Formula  System  Functional  Remark  Average QTAIM charge of the O atoms directly bonded to it before the impulse [e]
amorphous HfO2 with 6.7 OH per nm², then modified (OH replaced by Cl: 6.7 per nm²)  recoil ejection of HfCl from the surface, kick along the outward normal to the group HfCl as a whole, which has 2 Hf-O and 3 Hf-Cl bonds to the surface and whose Hf lies 2.37 Å below the highest atom, 1.19 nm² cell at 0 K  r2SCAN  a learned potential made the glass  -1.21